At the SevenNet-l3i5+D3(BJ) (machine-learned potential) level, ordered PbZr₀.₅Ti₀.₅O₃ (Pmm2, No. 25) (started as Pm) shows an energy relative to the Pmm2 structure of 0.00 meV/atom.